Task: estimate the rev-vdW-DF2 result for the N₂ adsorbate on a Mo/Si-terminated (110) slab of tetragonal MoSi₂ (remark: this method missed its lab check on binding energies).
Answer: free energy of adsorption with harmonic vibrational contributions at 200 °C and 10 Pa 0.10 eV, free energy of adsorption with harmonic vibrational contributions at 300 °C and 10 Pa 0.32 eV and free energy of adsorption with harmonic vibrational contributions at 400 °C and 10 Pa 0.54 eV

Q: What does optB88-vdW//rev-vdW-DF2 give for Al/Ni-terminated NiAl(110) with adsorbed H₂ (remark: the same calculation in rev-vdW-DF2 missed its lab check on binding energies)?
A: The free energy of adsorption with harmonic vibrational contributions at 200 °C and 10 Pa is 0.65 eV, the free energy of adsorption with harmonic vibrational contributions at 300 °C and 10 Pa is 0.78 eV and the free energy of adsorption with harmonic vibrational contributions at 400 °C and 10 Pa is 0.91 eV.

Task: estimate the optB88-vdW//rev-vdW-DF2 result for SiCl₃F adsorbed on δ-Ni₂Si(100) (b < a < c setting) with Ni termination (remark: the same calculation in rev-vdW-DF2 missed its lab check on binding energies).
Answer: free energy of adsorption with harmonic vibrational contributions at 200 °C and 10 Pa 0.35 eV, free energy of adsorption with harmonic vibrational contributions at 300 °C and 10 Pa 0.60 eV and free energy of adsorption with harmonic vibrational contributions at 400 °C and 10 Pa 0.85 eV

Q: What does optB88-vdW//rev-vdW-DF2 give for Ru(dmbd)(CO)3 adsorbed on Ru(10-11) (dmbd: 2,3-dimethylbutadiene) (remark: the same calculation in rev-vdW-DF2 missed its lab check on binding energies; some starts fell apart, so it may be short-lived)?
A: The free energy of adsorption with harmonic vibrational contributions at 200 °C and 10 Pa is -2.65 eV, the free energy of adsorption with harmonic vibrational contributions at 300 °C and 10 Pa is -2.32 eV and the free energy of adsorption with harmonic vibrational contributions at 400 °C and 10 Pa is -1.98 eV.

Q: What does optB88-vdW//rev-vdW-DF2 give for CO₂ on the Ni/Si-terminated NiSi(010) surface (b < a < c setting) (remark: the same calculation in rev-vdW-DF2 missed its lab check on binding energies)?
A: The free energy of adsorption with harmonic vibrational contributions at 200 °C and 10 Pa is 0.09 eV, the free energy of adsorption with harmonic vibrational contributions at 300 °C and 10 Pa is 0.33 eV and the free energy of adsorption with harmonic vibrational contributions at 400 °C and 10 Pa is 0.56 eV.

Q: What does rev-vdW-DF2 give for SiCl₃CH₃/Mo(110) (remark: this method missed its lab check on binding energies)?
A: The free energy of adsorption with harmonic vibrational contributions at 200 °C and 10 Pa is 0.52 eV, the free energy of adsorption with harmonic vibrational contributions at 300 °C and 10 Pa is 0.76 eV and the free energy of adsorption with harmonic vibrational contributions at 400 °C and 10 Pa is 1.00 eV.

Q: What does RPBE//rev-vdW-DF2 give for Al(CH₃)₂F/Rh(111) (remark: the same calculation in rev-vdW-DF2 missed its lab check on binding energies; some starts fell apart, so it may be short-lived)?
A: The free energy of adsorption with harmonic vibrational contributions at 200 °C and 10 Pa is 0.63 eV, the free energy of adsorption with harmonic vibrational contributions at 300 °C and 10 Pa is 0.90 eV and the free energy of adsorption with harmonic vibrational contributions at 400 °C and 10 Pa is 1.16 eV.

Task: estimate the rev-vdW-DF2 result for WBr5 adsorbed on W(110) (remark: this method missed its lab check on binding energies; some starts fell apart, so it may be short-lived).
Answer: free energy of adsorption with harmonic vibrational contributions at 200 °C and 10 Pa -4.69 eV, free energy of adsorption with harmonic vibrational contributions at 300 °C and 10 Pa -4.40 eV and free energy of adsorption with harmonic vibrational contributions at 400 °C and 10 Pa -4.12 eV

Task: estimate the r2SCAN+rVV10//rev-vdW-DF2 result for AlH(CH₃)I adsorbed on Al-terminated γ-TiAl(110) (remark: the same calculation in rev-vdW-DF2 missed its lab check on binding energies; some starts fell apart, so it may be short-lived; the slab's lower magnetic state isn't used).
Answer: free energy of adsorption with harmonic vibrational contributions at 200 °C and 10 Pa -0.72 eV, free energy of adsorption with harmonic vibrational contributions at 300 °C and 10 Pa -0.44 eV and free energy of adsorption with harmonic vibrational contributions at 400 °C and 10 Pa -0.17 eV

Q: What does r2SCAN+rVV10//rev-vdW-DF2 give for SiBrCl₃* on Si-terminated NbSi₂(10-12) (remark: the same calculation in rev-vdW-DF2 missed its lab check on binding energies)?
A: The free energy of adsorption with harmonic vibrational contributions at 200 °C and 10 Pa is 0.82 eV, the free energy of adsorption with harmonic vibrational contributions at 300 °C and 10 Pa is 1.07 eV and the free energy of adsorption with harmonic vibrational contributions at 400 °C and 10 Pa is 1.31 eV.

Q: What does rev-vdW-DF2 give for SiH2F2 adsorbed on Si/Ti-terminated C54-TiSi2(131) (axes a < b < c) (remark: this method missed its lab check on binding energies; some starts fell apart, so it may be short-lived)?
A: The free energy of adsorption with harmonic vibrational contributions at 200 °C and 10 Pa is -0.02 eV, the free energy of adsorption with harmonic vibrational contributions at 300 °C and 10 Pa is 0.23 eV and the free energy of adsorption with harmonic vibrational contributions at 400 °C and 10 Pa is 0.49 eV.

Task: estimate the rev-vdW-DF2 result for Al(N(CH₃)₂)2Cp/IrAl(110) (Al/Ir termination) (remark: this method missed its lab check on binding energies).
Answer: free energy of adsorption with harmonic vibrational contributions at 200 °C and 10 Pa -1.92 eV, free energy of adsorption with harmonic vibrational contributions at 300 °C and 10 Pa -1.56 eV and free energy of adsorption with harmonic vibrational contributions at 400 °C and 10 Pa -1.21 eV